Calculated properties

| Compound | Case | Method | Remark | Result |
|---|---|---|---|---|
| amorphous In-Ga-Zn oxide (In:Ga:Zn = 4:2:3) | O atom (bonded to 1 Ga and 3 Zn; 3.37 Å from the defect) at an O vacancy (charge 0; the missing O was bonded to 3 In; nearest metals In at 1.5 Å, In at 2.1 Å, In at 2.5 Å, Zn at 2.8 Å and Zn at 3.3 Å) | r²SCAN | not checked against measurements; a learned potential made the glass; with the core hole its sign may differ | ΔEB(O 1s, initial state) with respect to the pristine-film O average 0.05 eV; defect-induced initial-state shift in the O 1s binding energy of the same atom 0.05 eV |
| gas-phase addition reaction of MoO2Cl2 with SiH4 giving Mo(SiH3O)(OH)Cl2 | - | PBE0-D3(BJ)//ωB97X-D3(BJ) | not checked against measurements | 298 K activation enthalpy for the singlet channel measured from the separated-reactant asymptote 150.6 kJ/mol |
| the gas-phase dissociation Ir(allyl)(CO)3⁺ → Ir(allyl)(CO)2⁺ + CO | - | ωB97M-V//ωB97X-D3(BJ) | not checked against measurements; far from the other functionals | ΔE of dissociation at 0 K 1.12 eV |
| 4-atom Al cluster on α-SiO2(101) (cristobalite) with a surface F density of 4.9 nm⁻² | energetically preferred 3D or upright adsorption geometry | r2SCAN+rVV10 | - | min. d(Al–Al), intracluster 2.54 Å; nearest-neighbor distance to a surface F atom 3.56 Å; cluster charge by Bader (QTAIM) partitioning 0.11 e; net Hirshfeld spin moment of the cluster 1.9 μB; binding energy of the cluster to the surface, relative to the free cluster in the same frozen geometry (positive if bound) 0.30 eV |
| a-In-Zn-O (cation ratio In:Zn = 1:1) | O atom (bonded to 2 In and 2 Zn; 3.83 Å from the defect) at interstitial H (charge -1; as H on metal; nearest metals Zn at 1.7 Å, In at 1.8 Å, In at 3.1 Å, Zn at 3.1 Å and In at 3.3 Å) | r²SCAN | not checked against measurements; a learned potential made the glass; usually not the lowest form at this charge; includes a lasting rearrangement of the glass; without the cell's charged background, about 0.2 eV higher per unit of positive charge; with the core hole its sign may differ | ΔEB(O 1s, initial state) with respect to the pristine-film O average -0.07 eV; defect-induced initial-state shift in the O 1s binding energy of the same atom -0.01 eV |
| ion-pair production in the gas phase (e + BHFCl → BHF⁺ + Cl⁻ + e) | - | r2SCAN-D4//ωB97X-D3(BJ) | not checked against measurements | 0 K thermochemical threshold energy 9.81 eV |
| formation of 2 N* from surface-bound N2 on the (110) facet of Mo with CN already adsorbed at an areal density of 5.3 nm⁻² | cell cross-section 1.12 nm^2 | rev-vdW-DF2 | not checked against measurements; the layer rearranges into a higher form than its reference, and a lower one may exist | ΔrE for separately adsorbed species -2.04 eV |
| bare Rh(111) | C atom (bonded to H and 2 C, and to Rh of the surface; one of 4 alike) of intact adsorbed benzotriazole, coverage 1.01 per nm² | r2SCAN+rVV10 | - | bond distance R(C–H) 1.09 Å; shortest C–C bond 1.45 Å; upper end of the C–C bond-length range 1.47 Å; C–Rh bond length to the surface 2.15 Å; Δz above the uppermost heavy atom of the adsorbate-free surface 2.1 Å |